DFT results

## GaInO3 (space group R3m)
GGA-PBE results
compression modulus: 168 GPa

## ordered Al0.5In0.5GaO3 (space group R3)
LDA results
compression modulus: 210 GPa

## GeSi3Sn2 (space group Imm2)
PET-OMAD-S (machine-learned potential) results
compression modulus: 62 GPa

## IrO4W (space group P21/c)
MACE-MPA-0 (machine-learned potential) results
compression modulus: 234 GPa

## HfS2Se2Sn (space group Cm)
MACE-MPA-0+D3(BJ) (machine-learned potential) results
compression modulus: 33 GPa

## ClF3Na4 (space group Pm-3m)
optB88-vdW results
compression modulus: 38 GPa

## Cd3HgTe6Zn2 (space group P1)
PET-MAD-S 1.6 (machine-learned potential) results
compression modulus: 41 GPa

## Hf2ZrS3Se3 (space group P3m1)
PET-OMat-S+D3(BJ) (machine-learned potential) results
compression modulus: 41 GPa